Computed values

When a substitutional S impurity at the O site in monoclinic ZrO2 [P21/c] (charge +3, spin 1/2, on the O site with 3 Zr at a mean 2.09 Å, about C1 symmetry, nucleus: Zr with 6 O at 2.03 to 2.30 Å and 1 S at 2.98 Å, 2.98 Å from the atom with the most spin) is calculated with r2SCAN on HSE06 geometries (remark: this charge is never the stable one; the isotropic part lacks core polarization; in a test radical the isotropic part was over 25% off the all-electron value), the ⁹¹Zr dipolar hyperfine term T (A∥ = a_iso + 2T) is -3.67 MHz.
When Sr on Hf's site next to Ta on Hf's site in HfZrO4 [Pc] (polar orthorhombic phase, Hf and Zr in alternate (001) planes, charge 0, spin 1/2, about C1 symmetry, nucleus: Zr with 7 O at 2.01 to 2.33 Å, 2.1 Å from the atom with the most spin) is calculated with PBEsol on HSE06 geometries (remark: this charge is never the stable one; the isotropic part lacks core polarization), the ⁹¹Zr dipolar hyperfine term T (A∥ = a_iso + 2T) is 0.65 MHz.